At the r²SCAN level, SrCdSe<sub>2</sub> (P3m1) shows a net magnetic moment μ of 0.0 μB per atom.